Crystal & Symmetry & Functional & ΔHf [eV atom⁻¹] \\
\hline
orthorhombic CuAlSeTe & I212121, No. 24 & vdW-DF2 & -0.58 \\